First-principles data

We ran MACE-MPA-0 (machine-learned potential) on Ni₃PtGe₄ in Pm and found that its bulk modulus is 124 GPa. We ran MACE-MPA-0 (machine-learned potential) on LiPt3 in Pm-3m and found that its bulk modulus is 172 GPa.